PBEsol ΔSCF on r2SCAN+rVV10 geometries predicts that an F atom (bonded to C; one of 3 alike) of intact adsorbed CF3COOH on pristine Ru(0001) (adsorbate coverage of 0.99 per nm²) (remark: not checked against measurements) has a F 1s core-electron binding energy shift (ΔCEBE) relative to F bound to C in an isolated CF3COOH molecule once the adsorbate-free substrate's work function is added of -2.37 eV.
PBEsol ΔSCF on r2SCAN+rVV10 geometries predicts that an F atom (in C5HF6O2; bonded to C; one of 6 alike) of reacted hexafluoroacetylacetone (enol) (split into C5HF6O2 (on Si) and H (on O)) on SiO2 (amorphous, dried, strained and exposed Si, free OH: 1.4/nm²) (adsorbate coverage of 0.69 per nm²) (remark: not checked against measurements; one small patch, and a learned potential made the glass; the surface is metastable, as it has a lower form; other products may be lower) has a F 1s core-electron binding energy (CEBE) shift referenced to an isolated Hhfac molecule (F attached to C, 1.34 Å from the adjacent heavy atom) of -0.87 eV.
PBEsol ΔSCF on r2SCAN+rVV10 geometries gives an F atom (bonded to Cl; one of 2 alike) of intact adsorbed ClF3 on a-HfO2 (6.7 OH/nm²) (adsorbate coverage of 0.84 per nm²) (remark: not checked against measurements; one small patch, and a learned potential made the glass; at best metastable, as a reacted form is lower; less sure, as electrons probably drifted into a level that the hole pulls down) a F 1s XPS chemical shift with respect to the F atom of gas-phase ClF3 that is bound to Cl and lies 1.61 Å from its non-hydrogen neighbour of -6.02 eV.
r2SCAN ΔSCF on r2SCAN+rVV10 geometries gives an F atom (bonded to B; one of 3 alike) of intact adsorbed BF3 on OH/H-terminated Si(100)-(2×1) (one of each per dimer, all OH on the same side of the dimer row) (adsorbate coverage of 0.85 per nm²) (remark: not checked against measurements) a F 1s BE shift (reference: F attached to B in BF3 vapor) of -4.34 eV, a ΔBE_initial(F 1s) vs. F bonded to B in BF3(g) of -2.02 eV and a screening contribution to the F 1s binding energy shift with respect to F bound to B in gaseous BF3 of -2.32 eV.
HSE06 ΔSCF on r2SCAN+rVV10 geometries predicts that an F atom (bonded to Sn; accepting 2 H bonds from O; one of 2 alike) of intact adsorbed SnF4 on surface-hydroxylated (0001) α-Al2O3 (areal density of bridging OH = 15.3 nm⁻²) (adsorbate coverage of 0.73 per nm²) (remark: not checked against measurements; at best metastable, as a reacted form is lower; a bond of the surface opens) has a F 1s BE shift (reference: F attached to Sn in SnF4 vapor) of -4.60 eV.